MnIBr4 [C2/c, monoclinic] / r2SCAN+U+rVV10 / DOS at the Fermi level (SOC included): 0.42 per eV per atom
HfO2 [Pca21], F on O's site next to a vacancy of Hf / PBE0 (remark: F_O–v_Hf can rearrange into a lower defect) / trap level Et − Ev (-1/-3): 2.11 eV